DFT results

Q: What does DFT-LDA give for MoNi₂Cu (110) in P4/mmm, tetragonal (7.3 Å thin film) (remark: doubtful)?
A: The density of states within about 0.2 eV of the Fermi level is 0.889 states/eV per atom.